DFT results

crystal; symmetry; case; functional; remark; result
zinc blende ZnS with Cd on 16.7% of the cation sites; -; stress-free, one quasi-random Zn40Cd8S48 cell; r2SCAN+rVV10; not checked against measurements; lattice constant a 5.447 Å
amorphous 1:2:1 indium-gallium-zinc oxide; -; O atom (bonded to 1 In and 3 Ga at 1.87 to 2.41 Å), defect-free, quenched sample 8; r2SCAN with semicore states; "such values missed their lab check; a learned potential made the glass"; quadrupole coupling C_Q of ¹⁷O 3.63 MHz
the reaction CH3NH2* → CH3* + NH2* on Mo/Si-terminated tetragonal MoSi2(110); -; -; optB88-vdW//rev-vdW-DF2; not checked against measurements; reaction energy (each species adsorbed separately) -0.15 eV
amorphous 1:1:2 indium-gallium-zinc oxide; -; "O atom (bonded to 2 In and 1 Ga; 3.50 Å from the defect) at an O vacancy holding one H (charge +1; as H on metal; the missing O was bonded to 1 In, 1 Ga and 2 Zn; nearest metals Ga at 1.8 Å, Zn at 2.2 Å, In at 2.5 Å, Zn at 2.9 Å and Ga at 3.2 Å)"; DFT (r2SCAN); "such values missed their lab check; a learned potential made the glass"; "quadrupole coupling C_Q of ¹⁷O 3.61 MHz; field-gradient asymmetry η 0.68"
clean (0001) face of α-phase Al2O3; -; "band of the antisymmetric Si-C stretch of CH3 bonded to Si (mixed with the rock of CH3 bonded to Si; 2 modes per cell) at the reacting site after the step SiMe3(NMe2) → SiMe3* + NMe2*, 1.4 nm² cell"; DFT-PBEsol; "not checked against measurements; other bonds also changed, which the equation doesn't show; the product may have lower forms"; infrared intensity (per cell, field normal to the surface) 20 km/mol
gallium dangling bond back-bonded to three nitrogen atoms near the interface of Si3N4 on polar GaN faces; -; 0.6 Å into the GaN from interface 1, the Ga face, (0001), of GaN against Si3N4, total charge 0, reaction: Ga• + HF → Ga-F + H; DFT (r2SCAN); "one path at one site in one model; the released atom ends up bonded, not free; an end point may not be fully relaxed; more than one step, with one saddle converged; the path dips below its end; only H's modes are counted; not checked against measurements"; "zero-point correction to the forward barrier (with hydrogen) 0.001 eV; zero-point correction to the forward barrier (with deuterium) 0.001 eV; zero-point correction to the reverse barrier (with hydrogen) -0.135 eV; zero-point correction to the reverse barrier (with deuterium) -0.096 eV; zero-point correction to the reaction energy (with hydrogen) 0.137 eV; zero-point correction to the reaction energy (with deuterium) 0.097 eV"
amorphous oxide of In and Zn in the atomic ratio 1:2; -; "O atom (bonded to 3 In and 1 Zn; 3.20 Å from the defect) at an O vacancy with one H 2.5 Å away (charge -1; as H on metal; the missing O was bonded to 1 In and 3 Zn; the metals nearest to the vacant site are In at 1.6 Å, Zn at 1.8 Å, Zn at 1.8 Å, Zn at 2.1 Å and In at 3.4 Å)"; DFT (r2SCAN); "such values missed their lab check; a learned potential made the glass; it may ionize in a larger cell; metals trap two of the electrons, and in HSE06 such forms are almost never as stable as charge +1"; "quadrupole coupling C_Q of ¹⁷O 2.91 MHz; field-gradient asymmetry η 0.56"
amorphous 1:3:6 indium-gallium-zinc oxide; -; O atom (bonded to 1 Ga and 3 Zn at 1.90 to 2.12 Å), defect-free, quenched sample 7; r2SCAN with semicore states; "such values missed their lab check; a learned potential made the glass"; quadrupole coupling C_Q of ¹⁷O 1.28 MHz
As on the Si site at the Pnma NiSi(010)/bilayer graphene coincidence interface; -; one solute atom per 1.13 nm², matched at 4:21 surface cells, rotated by 12.6°, graphene strained by 2.4% and 1%; r2SCAN+rVV10; "not checked against measurements; an idealized interface, with no sites tried inside the graphene"; segregation energy from a substitutional site in bulk NiSi (negative if bound) (most stable site) -1.32 eV
monoclinic HfO2(010) between Mo(110) electrodes with 5.6 more O per nm²; -; "O atom (bonded to 3 Hf at 2.04 to 2.13 Å; 2.6 Å from the defect's centre; 3.8 Å into the monoclinic HfO2(010) from the electrode's outer plane) at interstitial H (1.6 Å into the monoclinic HfO2(010) from the electrode's outer plane) in a stack"; LAK ΔSCF on r2SCAN geometries; "atoms' shifts narrowly missed their lab check; one small model of the interface"; core-level O 1s binding-energy shift (relative to the same atom without the defect) -0.18 eV
molybdenum phosphide; P-6m2; iron interstitial; RPBE on r2SCAN geometries; not checked against measurements; solution energy (against bulk Fe) 3.10 eV
W at the coincidence interface of Rh(111) with bcc Ta(110); -; one solute atom per 0.75 nm², matched at 6:5 surface cells, rotated by 19.5°, Ta strained by -0.4% and -2.4%; DFT (r2SCAN); "not checked against measurements; an idealized interface, with no sites tried inside the Ta; the host has moments that may be an artifact; the conductor would break within itself first"; free-surface segregation energy from a substitutional site in bulk Rh (negative if bound) (solute on the Ta fracture surface) 3.04 eV
B1 lead selenide; -; carbon interstitial, in the growth that favours it most, with chemical potentials relative to the elements of 0 eV for C; r2SCAN+rVV10 with HSE06 band edges; "a lower state may be missing; not checked against measurements"; formation energy with Fermi level in mid gap 4.77 eV
amorphous In-Ga-Zn oxide (In:Ga:Zn = 3:1:2); -; "Zn atom (bonded to 5 O; 3.75 Å from the defect) at an O vacancy holding two H (charge 0; as two H on metals; the missing O was bonded to 2 In, 1 Ga and 1 Zn; nearest metals In at 2.0 Å, In at 2.2 Å, Ga at 2.3 Å, Zn at 2.8 Å and Ga at 3.3 Å)"; HSE06 on r2SCAN geometries; "such values missed their lab check; a learned potential made the glass; includes a lasting rearrangement of the glass"; quadrupole coupling C_Q of ⁶⁷Zn 17.0 MHz
C; Fd-3m; interstitial Fe, charge +2; hybrid DFT (HSE06); from a small supercell, whose images affect the defect strongly; "distance from Fe to C (the 8th to 10th nearest C) 1.93 Å; stretching force constant between Fe and C (the 8th to 10th nearest C) 14.6 eV/Å²"
HZO; Pc; magnesium substitutional on hafnium neighboring an oxygen vacancy, polar orthorhombic phase, Hf and Zr in alternate (001) planes, charge +1, spin 1/2, on the O site with 2 Hf and 1 Zr at a mean 2.11 Å, about C1 symmetry, nucleus: O with 1 Hf at 2.09 Å and 2 Zr at 2.09 to 2.15 Å, 2.62 Å from the atom with the most spin; hybrid DFT (HSE06); this charge is never the stable one; "principal ¹⁷O hyperfine value (smallest in size) -0.37 MHz; principal ¹⁷O hyperfine value (middle in size) -0.58 MHz; principal ¹⁷O hyperfine value (largest in size) -16.4 MHz; core-polarization part of the isotropic ¹⁷O hyperfine coupling 4.14 MHz"